Calculations on the reaction MoO2Cl2 → MoO2Cl* + Cl* at a full inhibitor layer of isopropanol (bound by iPrOH → C3H7O* + ½ H2; 5.0 per nm²) on TiN (100), bare (surface cell area 1.78 nm², p = 10 Pa) with transition-state theory on rev-vdW-DF2//r2SCAN+rVV10 (remark: not checked against measurements; from a constrained structure, not a true saddle; its electronic state is in doubt; the adsorbed precursor is ionized, so this holds only at about one per cell; the top may be a constrained point on the way into the layer; with estimated vibrations) yield a log k (base 10, k in s⁻¹) for the surface reaction from the adsorbed state at 400 °C of 2.9.
With r2SCAN+rVV10, we obtain for the reaction Ge-H* + MoO2Cl2 → Ge-Cl* + MoHO2Cl on Si<sub>0.5</sub>Ge<sub>0.5</sub>(100)-(2×1):H (1 H per dimer atom) (surface cell area 1.22 nm²) (remark: this method missed its lab check on barriers; one random arrangement of the alloy) an activation barrier relative to the adsorbed state of 0.92 eV and an energy of the transition state with respect to the separated reactants of 0.45 eV.
Calculations on H2 adsorbed on Si(100)-(2×1), with one H on each dimer atom, carrying the product of MoOF4 → MoOF4* (with new covalent bonds, with further changes of bonds) (1.18 nm² cell, gas at 10 Pa) with transition-state theory on r2SCAN+rVV10 (remark: not checked against measurements; the precursor's own reaction is doubtful) yield a log10(equilibrium coverage) of the molecularly adsorbed species at 250 °C, as a fraction of sites and with reactions neglected of -8.5.
With transition-state theory on optB88-vdW//r2SCAN+rVV10, we obtain for the reaction O-H* + Ru(EtCp)2 → O-Ru(EtCp)* + EtCpH (Ru(EtCp)2 = bis(ethylcyclopentadienyl)ruthenium) at a full inhibitor layer of 1,3-dimethylimidazol-2-ylidene (bound by IMe + H* → C5H9N2*; 0.7 per nm²) on amorphous SiO2 with 4.1 OH per nm² (1.45 nm² cell, gas at 10 Pa) (remark: not checked against measurements; one patch of a glass that a learned potential made; the product can fall back, so it assumes a further step that takes 1 s; the slab has a lower form; with estimated vibrations) a log10 of the net rate per site in s⁻¹ at 250 °C, for this reaction in the absence of competing ones of -10.5 and a log10 of the net rate per site in s⁻¹ at 350 °C, for this reaction in the absence of competing ones of -8.8.
Calculations on the reaction Ru(acac)2(CO)2 → Ru(acac)2(CO)* + CO (Ru(acac)2(CO)2 = bis(acetylacetonato)dicarbonylruthenium) on amorphous Al<sub>2</sub>O<sub>3</sub> with 7.2 OH/nm² (surface cell area 2.22 nm², p = 10 Pa) with transition-state theory on optB88-vdW//r2SCAN+rVV10 (remark: r2SCAN+rVV10 missed its lab check on sticking probabilities; a higher saddle may lie on the way; an unconfirmed saddle; an upper limit; one patch of a glass that a learned potential made; the slab has a lower form; with estimated vibrations) yield a log10 of the net rate per site in s⁻¹ at 150 °C, for this reaction in the absence of competing ones of -10.1, a log10 of the net rate per site in s⁻¹ at 250 °C, for this reaction in the absence of competing ones of -7.5, a log10 of the net rate per site in s⁻¹ at 350 °C, for this reaction in the absence of competing ones of -6.8 and a log10 of the net rate per site in s⁻¹ at 450 °C, for this reaction in the absence of competing ones of -6.3.
With rev-vdW-DF2//r2SCAN+rVV10, we obtain for the reaction Ru(EtCp)* + H2 → RuH(EtCp)* + H* (with that H on an atom that held the fragment) on amorphous HfO<sub>2</sub> with 6.7 OH per nm² after the reaction O-H* + Ru(EtCp)(dmpd) → O-Ru(EtCp)* + Hdmpd (surface cell area 1.19 nm²) (remark: not checked against measurements; one patch of a glass that a learned potential made; the reference surface relaxed to a lower form) a reaction energy to the adsorbed products relative to the separated reactants (annealed surface) of 0.40 eV.
With rev-vdW-DF2//r2SCAN+rVV10, we obtain for the reaction Hf(NMe2)4 → C8H23HfN4* + H* (by C-H scission; Hf(NMe2)4 = tetrakis(dimethylamido)hafnium) on TiC (100), bare (surface cell area 1.21 nm²) (remark: r2SCAN+rVV10 missed its lab check on barriers) an activation barrier relative to the adsorbed state of 1.09 eV and an energy of the transition state with respect to the separated reactants of -1.22 eV.
With HSE06-D3(BJ)//r2SCAN+rVV10, we obtain for the reaction MoO2Cl2 → MoO2Cl* + Cl* at a full inhibitor layer of (dimethylamino)trimethylsilane (bound by SiMe3(NMe2) + H* → SiC3H9* + C2H7N; 2.8 per nm²) on hydroxylated (0001) surface of wurtzite ZnO with 5.6 bridging OH groups per nm² (surface cell area 1.44 nm²) (remark: not checked against measurements; the polar slab has an unscreened field; the top may be a constrained point on the way into the layer) an energy of the transition state with respect to the separated reactants of 0.12 eV and a change in transition-state energy due to the inhibitor (inhibited − uninhibited, most favorable site on each) of 3.78 eV.
Calculations on the reaction Ru(C5H5)(CO)2* + H2 → RuH(CO)2* + CpH on amorphous WO3 with 4.1 OH per nm² (a model of tungsten's native oxide), carrying the product of O-H* + RuCpEt(CO)2 → O-Ru(C5H5)(CO)2* + C2H6 (surface cell area 1.46 nm², p = 10 Pa) with transition-state theory on rev-vdW-DF2//r2SCAN+rVV10 (remark: not checked against measurements; a lower path may exist; one patch of a glass that a learned potential made; the precursor's own reaction is doubtful) yield a log k (base 10, k in s⁻¹) for the surface reaction from the adsorbed state at 250 °C of -4.1.
Calculations on the reaction MoO2Cl2 → MoO2Cl* + Cl* at a full inhibitor layer of (dimethylamino)trimethylsilane (bound by SiMe3(NMe2) → SiC3H9* + C2H6N*; 1.2 per nm²), less one molecule per cell, on (2×1) oxygen-covered W(110) surface (½ ML in threefold sites) (surface cell area 1.70 nm²) with optB88-vdW//r2SCAN+rVV10 (remark: not checked against measurements; from a constrained structure, not a true saddle) yield an energy of the transition state with respect to the separated reactants of -2.05 eV and a change in transition-state energy due to the inhibitor (inhibited − uninhibited, most favorable site on each) of -0.26 eV.
Calculations on diethylzinc adsorbed on a full inhibitor layer of butanethiol (bound by BuSH → C4H9S* + ½ H2; 5.9 per nm²) on bare Mo(110) (1.54 nm² cell) with r2SCAN+rVV10 yield a minimum Zn(molecule)–H(inhibitor) distance of 2.79 Å, a precursor Zn height above the top non-hydrogen atom of the undisturbed layer of 2.8 Å and a q<sub>Bader</sub> of the adsorbed molecule of 0.00 e.
With r2SCAN+rVV10, we obtain for the reaction Ru(tmm)(CO)3 → Ru(tmm)(CO)2* + CO* (Ru(tmm)(CO)3 = tricarbonyl(trimethylenemethane)ruthenium) on pristine Cu(111) (surface cell area 0.88 nm²) (remark: this method missed its lab check on barriers; an approximate top, which may be no true saddle) an energy of the transition state with respect to the separated reactants of -0.62 eV.
With RPBE//r2SCAN+rVV10, we obtain for an inhibitor layer of butanethiol (bound by BuSH → C4H9S* + ½ H2) on Ru(0001), with a full layer of H in fcc hollows (1.57 nm² cell) (remark: r2SCAN+rVV10 missed its lab check on layers' densities and losses; the full layer is unfavourable at 200 °C and 100 Pa; this layer may not form) a θ<sub>sat</sub>, until sites run out or further molecules gain over 0.5 eV less than the first of 3.8 molecules per nm².
With transition-state theory on optB88-vdW//r2SCAN+rVV10, we obtain for H2O adsorbed on a full inhibitor layer of butylphosphonic acid (bound by BuPO3H2 → PC4H10O3* + ½ H2; 5.2 per nm²) on bare cubic TaN(100), distorted (1.54 nm² cell) (remark: r2SCAN+rVV10 missed its lab check on layers' densities and losses; the ideal slab's distortion is peculiar to this cell; the reference surface relaxed to a lower form) an Arrhenius activation energy E<sub>a</sub>,des for desorption of the intact molecule, T = 250 °C of 0.03 eV, a log10(k<sub>des</sub>/s⁻¹) for molecular desorption at 150 °C of 12.5, a log10(k<sub>des</sub>/s⁻¹) for molecular desorption at 250 °C of 12.6, a log10(k<sub>des</sub>/s⁻¹) for molecular desorption at 350 °C of 12.7 and a log10(k<sub>des</sub>/s⁻¹) for molecular desorption at 450 °C of 12.7.
Calculations on the reaction Mo(CO)6 → Mo(CO)5* + CO on H/Ge(100)-(2×1) at one H per dimer atom (surface cell area 1.28 nm², p = 10 Pa) with transition-state theory on HSE06-D3(BJ)//r2SCAN+rVV10 (remark: r2SCAN+rVV10 missed its lab check on sticking probabilities) yield an Arrhenius activation energy for reaction from the adsorbed state (250 °C) of 1.30 eV, a log k (base 10, k in s⁻¹) for the surface reaction from the adsorbed state at 250 °C of 1.1, a decadic logarithm of the reverse reaction rate constant, k in s⁻¹, at 250 °C of 6.5 and a log10 of the reaction probability per surface collision at 250 °C of -10.9.
With r2SCAN+rVV10, we obtain for the reaction N-H* + MoCp2H2 → N-MoH2(C5H5)* + CpH (MoCp2H2 = bis(cyclopentadienyl)dihydridomolybdenum) at a full inhibitor layer of acetic acid (bound by AcOH + NH2* → C2H3O2* + NH3; 4.3 per nm²), less one molecule per cell, on amorphous Si3N4 with 4.3 NH2 and 4.3 NH per nm² (1.16 nm² cell) (remark: one patch of a glass that a learned potential made; the slab has a lower form) a Bader charge on the reacting N atom in the transition state of -1.66 e, a Bader charge on the reacting H atom in the transition state of 0.30 e, a Bader charge on the reacting Mo atom in the transition state of 1.42 e and a Bader charge on the reacting C atom in the transition state of -0.15 e.
With transition-state theory on r2SCAN+rVV10, we obtain for tricarbonyl(trimethylenemethane)ruthenium adsorbed on a full inhibitor layer of butylphosphonic acid (bound by BuPO3H2 + OH* → PC4H10O3* + H2O; 4.7 per nm²), less one molecule per cell, on amorphous Ta<sub>2</sub>O<sub>5</sub> with 4.7 OH/nm² (surface cell area 1.27 nm²) (remark: not checked against measurements; one patch of a glass that a learned potential made; the reference layer relaxed to a lower form; the slab has a lower form; with estimated vibrations) an Arrhenius activation energy E<sub>a</sub>,des for desorption of the intact molecule, T = 250 °C of 0.55 eV, a lg(A/s⁻¹) for desorption of the undissociated molecule, T = 250 °C of 17.6, a log10(k<sub>des</sub>/s⁻¹) for molecular desorption at 150 °C of 10.9, a log10(k<sub>des</sub>/s⁻¹) for molecular desorption at 250 °C of 12.2 and a log10(k<sub>des</sub>/s⁻¹) for molecular desorption at 350 °C of 13.1.
With transition-state theory on rev-vdW-DF2//r2SCAN+rVV10, we obtain for the reaction Mo(NtBu)2(NMe2)* + H2 → MoH(NtBu)(NHtBu)(NMe2)* on Cu2O(100) with 5.6 bridging OH per nm² (a model of copper's native oxide), carrying the product of O-H* + Mo(NtBu)2(NMe2)2 → O-Mo(NtBu)2(NMe2)* + HNMe2 (1.43 nm² cell, gas at 10 Pa) (remark: not checked against measurements; a higher saddle may lie on the way; the product can fall back, so it assumes a further step that takes 1 s; with estimated vibrations) a log10 of the net rate per site in s⁻¹ at 150 °C, for this reaction in the absence of competing ones of -15.8, a log10 of the net rate per site in s⁻¹ at 250 °C, for this reaction in the absence of competing ones of -15.1, a log10 of the net rate per site in s⁻¹ at 350 °C, for this reaction in the absence of competing ones of -14.5 and a log10 of the net rate per site in s⁻¹ at 450 °C, for this reaction in the absence of competing ones of -14.2.
Calculations on the initial uptake of bis(ethylbenzene)molybdenum with no inhibitor on Cl-passivated Si(100)-2×1 surface (one Cl per dimer atom) relative to amorphous SiO<sub>2</sub> with 4.1 OH groups per nm² (10 Pa precursor partial pressure) with transition-state theory on optB88-vdW//r2SCAN+rVV10 (no better than guessing on published processes) (remark: r2SCAN+rVV10 missed its lab check on sticking probabilities; first steps on ideal surfaces, not a film's selectivity; one patch of a glass that a learned potential made; the limits are for a further step that takes 1 s or no time; the slab has a lower form; this approach missed its lab check on selectivity; uptake on Cl-terminated Si is rough; uptake on SiO2 is rough) yield a log10 relative uptake rate (Cl-terminated Si vs. SiO<sub>2</sub>, 150 °C, lower limit) of -17.7, a log10 relative uptake rate (Cl-terminated Si vs. SiO<sub>2</sub>, 250 °C, lower limit) of -13.7, a log10 relative uptake rate (Cl-terminated Si vs. SiO<sub>2</sub>, 350 °C, lower limit) of -11.7, an upper limit of log10 selectivity (ratio of uptake rates) for Cl-terminated Si over SiO<sub>2</sub> at 150 °C of 3.2, an upper limit of log10 selectivity (ratio of uptake rates) for Cl-terminated Si over SiO<sub>2</sub> at 250 °C of -9.4 and an upper limit of log10 selectivity (ratio of uptake rates) for Cl-terminated Si over SiO<sub>2</sub> at 350 °C of -5.9.
With transition-state theory on rev-vdW-DF2//r2SCAN+rVV10, we obtain for the reaction [C4H9S]* + MoO2Cl2 → Cl* + [C4H9S]MoO2Cl at a full inhibitor layer of butanethiol (bound by BuSH + OH* → C4H9S* + H2O; 5.8 per nm²), less one molecule per cell, on hexagonal-phase La<sub>2</sub>O<sub>3</sub>(0001) hydroxylated to 10.0 OH groups/nm² (surface cell area 1.20 nm², p = 10 Pa) (remark: not checked against measurements; from a constrained structure, not a true saddle; other bonds change too; the products lie above the transition state; the slab has a lower form; the surface has many forms, and lower ones may exist; with estimated vibrations) an Arrhenius activation energy for reaction from the adsorbed state (400 °C) of 0.22 eV, a log k (base 10, k in s⁻¹) for the surface reaction from the adsorbed state at 400 °C of 9.6 and a log10 of the reaction probability per surface collision at 400 °C of -4.2.
With optB88-vdW//r2SCAN+rVV10, we obtain for the reaction MoCl5 → MoCl5* (between the inhibitors) at a full inhibitor layer of butylphosphonic acid (bound by BuPO3H2 → PC4H10O3* + ½ H2; 5.4 per nm²), less one molecule per cell, on bare Co(0001) (1.47 nm² cell) (remark: not checked against measurements; the inhibitors move aside, over an unknown barrier; the top may be a constrained point on the way into the layer) an energy of the transition state with respect to the separated reactants of -0.03 eV.
Calculations on MoCl5 adsorbed on a full inhibitor layer of butylphosphonic acid (bound by BuPO3H2 + OH* → PC4H10O3* + H2O; 4.5 per nm²) on hydroxylated monoclinic ZrO2(-111), with 4.5 bridging OH per nm² (1.33 nm² cell) with r2SCAN+rVV10 (remark: the reference layer relaxed to a lower form) yield a minimum Cl(molecule)–H(inhibitor) distance of 2.80 Å and a precursor Mo height above the top non-hydrogen atom of the undisturbed layer of 0.5 Å.
With transition-state theory on rev-vdW-DF2//r2SCAN+rVV10, we obtain for tetrakis(dimethylamido)hafnium adsorbed on a full inhibitor layer of butylphosphonic acid (bound by BuPO3H2 → PC4H10O3* + H*; 2.8 per nm²) on wurtzite CoO(0001) with 5.7 bridging OH per nm² (a model of native cobalt oxide) (surface cell area 1.40 nm²) (remark: not checked against measurements; this method nearly closes the oxide's gap; with estimated vibrations) an Arrhenius activation energy E<sub>a</sub>,des for desorption of the intact molecule, T = 250 °C of 0.75 eV, a log10(k<sub>des</sub>/s⁻¹) for molecular desorption at 150 °C of 10.1, a log10(k<sub>des</sub>/s⁻¹) for molecular desorption at 250 °C of 11.9 and a log10(k<sub>des</sub>/s⁻¹) for molecular desorption at 350 °C of 13.0.
Calculations on H2 adsorbed on a full inhibitor layer of butanethiol (bound by BuSH + OH* → C4H9S* + H2O; 4.1 per nm²) on a-MoO<sub>3</sub> with 4.1 OH/nm² (Mo native oxide model) (surface cell area 1.46 nm²) with HSE06-D3(BJ)//r2SCAN+rVV10 (remark: r2SCAN+rVV10 missed its lab check on layers' densities and losses; one patch of a glass that a learned potential made) yield an adsorption energy of the intact molecule, negative when bound of -0.07 eV.